DFT results

formula & space group & case & theory & result \\
\hline
Pb3SnTi2O9 & P4/mmm, #123 & - & DFT-PBE & E_f -1.95 eV/atom \\
TaW2 & Fmmm, #69 & under uniaxial strain of +2.4% in the [001] direction & DFT-PBEsol & density of states within about 0.2 eV of the Fermi energy 0.443 states/eV per atom; ⟨v_F⟩ 7.801 10⁵ m/s; E_strain 8.322 meV atom⁻¹; axial stress under uniaxial loading (tensile positive) 6.871 GPa \\